With DFT-PBEsol, we obtain for the As_i^0 defect in monoclinic Ba4As2ClI (P2/m, monoclinic) (calculated in a cell of 32 atoms) a net spin moment of the cell of 1 μB and a largest spin moment on one atom of 0.220 μB.
Calculations on the O_F defect (site 3 of 3) in monoclinic Ge2SnF8 (C2/m, monoclinic) (substitution level 1/24) with rVV10 yield a net spin moment of the cell of 1 μB.